Calculated properties

formula, system, method, remark, number of contacts per unit area between film H and electrode Ti atoms [per nm²], shortest distance from a film hydrogen atom to an electrode titanium atom [angstrom], ⟨d⟩ of H(film)–Ti(electrode) contacts [angstrom], number of contacts per unit area between film O and electrode Ti atoms [per nm²], shortest distance from a film oxygen atom to an electrode titanium atom [angstrom], ⟨d⟩ of O(film)–Ti(electrode) contacts [angstrom]
"TiN/o-HfO2/TiN stack in short circuit ((001)-oriented Pca2_1 film, Ti-terminated (111) electrodes)", "8 cation planes thick, rock-salt TiN strained to fit the film, abrupt single-domain model, polarization counted from cubic fluorite, with 1/2 O added and 1/2 H added for each outermost cation at its top interface, polarized toward the top interface, at the interface that the polarization points toward", r2SCAN+rVV10, not checked against measurements, 6.4, 1.79, 1.92, 20.4, 1.99, 2.11